When substitutional Zr (Ta site) at the mixed-character 1/2⟨111⟩ dislocation with 71° between line and Burgers vector in Ta [Im-3m, #229] (Burgers vector 1/2⟨111⟩, line along ⟨111⟩, glide plane (110), one defect per 8.5 Å of line) is calculated with DFT (PBEsol), the distance between Zr and its closest neighboring atom at the core is 2.87 Å, the Löwdin Q(Zr), core site is 0.02 e, the distance of the lowest-energy site from the dislocation core centre is 2.3 Å and the Voronoi excess volume of its most favourable core site before segregation is 9.8 %.
We ran LAK on r²SCAN geometries on In:CdS in the wurtzite (P6₃mc) structure at [In] = 2.8×10²⁰ cm⁻³, i.e. 1.39% of the Cd sites (periodic array of neutral dopants, at the undoped r2SCAN+rVV10 lattice, no spin-orbit coupling) (remark: not checked against measurements) and found that its εF − εc for the undoped host with a jellium background at matched electron concentration is 0.625 eV.
When a Zn atom (bonded to 4 O; 3.49 Å from the defect) at an O vacancy holding one H (charge +1; as H on metal; the missing O was bonded to 2 Ga and 1 Zn; nearest metals Ga at 1.6 Å, Ga at 2.0 Å, Zn at 2.5 Å, Zn at 3.1 Å and Zn at 3.3 Å) in non-crystalline Ga-Zn oxide of metal composition Ga:Zn = 1:1 is calculated with LAK on r²SCAN geometries (remark: such values missed their lab check; a learned potential made the glass; the sign means little, as η is near 1), the ⁶⁷Zn C_Q is -18.8 MHz.
When a surface Zn atom (bonded to 3 F and O, and to Cl of the adsorbate; 1.3 Å below the adsorbate-free surface's top heavy atom) beside reacted AlMe2Cl (split into C2H6Al (on F, O and Zn) and Cl (on Zn)) on fluorinated wurtzite ZnO(10-10) (F coverage 11.9 nm⁻²) (coverage 0.75 per nm²) is calculated with HSE06 ΔSCF on r²SCAN+rVV10 geometries (remark: its lab check passed, but had no case like this; the surface is metastable, as it has a lower form; other products may be lower), the Zn 2p3/2 chemical shift referenced to the substrate's own Zn 2p3/2 line is 0.54 eV.